{"formula": "pyrite-type PbO2", "sg": "Pa-3", "case": "Nb substituting for Pb, 1 in 16", "xc": "AM05", "remark": "doubtful: it includes the strain energy of another functional's geometry", "energy of substitution [eV]": -6.1}
{"formula": "Cr2Al3", "sg": "P4132", "xc": "GGA-PBEsol", "D(E) averaged from about 0.4 eV below to about 0.4 eV above E_F [states/eV per atom]": 0.796, "G_Hill [GPa]": 70.39, "Young's modulus (Voigt–Reuss–Hill average) [GPa]": 183.8, "second-order elastic constant C11 [GPa]": 240.1, "second-order elastic constant C12 [GPa]": 116.7, "second-order elastic constant C44 [GPa]": 76.85}
{"formula": "AgNCO", "sg": "Cmcm, no. 63", "case": "silicon substitutional on oxygen, 1-in-8 replacement", "xc": "rVV10", "total magnetic moment per cell [μB]": 2, "largest on-site spin moment [μB]": 0.160}
{"formula": "In3SbTe2", "sg": "Immm, no. 71", "xc": "MACE-MPA-0 (machine-learned potential)", "mean atomic volume [Å³/atom]": 30}
{"formula": "Hf2Ge", "sg": "I4/mcm, no. 140", "case": "sodium substitutional on hafnium, 1-in-16 replacement", "xc": "MS0", "remark": "doubtful: it includes the strain energy of another functional's geometry", "energy of substitution [eV]": 3.3}
{"formula": "In2GaP2Sb(100) surface", "sg": "I-4m2, no. 119", "case": "thickness t = 4.2 Å", "xc": "GGA-PBEsol", "E_vac − E_VBM [eV]": 4.6}
{"formula": "Ni6In2SnSb(11-20) surface", "sg": "P-6m2, no. 187", "case": "thickness t = 8.3 Å", "xc": "r²SCAN", "D(E) averaged from about 0.2 eV below to about 0.2 eV above E_F [states/eV per atom]": 0.640}
{"formula": "CaMg2Pt", "sg": "Pnma, no. 62", "case": "indium substitutional on magnesium, 1-in-16 replacement", "xc": "GGA-PBEsol", "D(E) averaged from about 0.4 eV below to about 0.4 eV above E_F [states/eV per atom]": 0.470}
{"formula": "MgY3Pd2CuAl2", "sg": "Amm2", "case": "neutral Mg-on-Al antisite, 36-atom cell, from the pure elements", "xc": "r²SCAN", "ΔE_f [eV]": 0.7}
{"formula": "CdZn2STe2", "sg": "I-4m2", "case": "neutral Zn interstitial, 30-atom cell, from the pure elements", "xc": "r²SCAN+D3(BJ)-ATM", "remark": "doubtful: it includes the strain energy of another functional's geometry", "ΔE_f [eV]": 1.7}
{"formula": "SrAgP(11-20) surface", "sg": "P63/mmc, no. 194", "case": "thickness t = 4.4 Å", "xc": "HISS", "electron affinity [eV]": 2.6}
{"formula": "KFeFCl2", "sg": "P4/mmm, no. 123", "xc": "r²SCAN+rVV10", "largest on-site spin moment [μB]": 3.424}
{"formula": "TiZn", "sg": "P4/mmm, no. 123", "xc": "GGA-PBEsol", "formation enthalpy [eV/atom]": -0.2}
{"formula": "TiNiAl2", "sg": "P3m1, no. 156", "case": "gold substitutional on nickel, 1-in-9 replacement", "xc": "HSE06", "energy of substitution [eV]": 0.4}
{"formula": "Ta3Nb4Rh", "sg": "P4/mmm", "xc": "PET-OMat-S (machine-learned potential)", "bulk modulus B [GPa]": 186}
{"formula": "Ba5Sn2Bi", "sg": "Fmmm, no. 69", "case": "lead substitutional on bismuth, 1-in-4 replacement", "xc": "r²SCAN", "energy of substitution [eV]": 0.9}